Calculated properties

amorphous Si<sub>3</sub>N<sub>4</sub> with one added Pd atom, averaged over the lowest-energy site in each cell; r2SCAN (remark: not checked against measurements; a learned potential made the glass; the guest binds to a flaw of the glass in some cells); transition level above valence band (+2/+1): 0.35 eV; transition level above valence band (+1/0): 0.72 eV
interstitial atom of N sitting inside the free-standing InSe monolayer; rev-vdW-DF2 (remark: such values missed their lab check); transition level above valence band (+1/0): 0.29 eV; transition level below conduction band (+1/0): 1.17 eV; transition level relative to the vacuum level (+1/0): -5.86 eV; transition level above valence band (0/-1): 0.73 eV; transition level below conduction band (0/-1): 0.73 eV; transition level relative to the vacuum level (0/-1): -5.43 eV
tetragonal gallium aluminum antimonide GaAlSb<sub>2</sub> [P-4m2], Co<sub>Al</sub>, atomically ordered alloy; HSE06 (remark: spin-orbit coupling matters here, and is left out; may be too deep; less sure for a partly filled d or f shell; this method missed its lab check); transition level above valence band (0/-1): 0.09 eV; transition level below conduction band (0/-1): 1.00 eV
orthorhombic silicon carbodiimide nitride (Si<sub>2</sub>CN<sub>4</sub>) [Aea2], Ru<sub>i</sub>; HSE06 (remark: a lower state may be missing; less sure for a partly filled d or f shell; a charge may not be stable; the host's gap may be too narrow; this method missed its lab check); transition level above valence band (0/-1): 3.82 eV; transition level below conduction band (0/-1): 1.96 eV; transition level above valence band (-1/-2): 3.92 eV; transition level below conduction band (-1/-2): 1.86 eV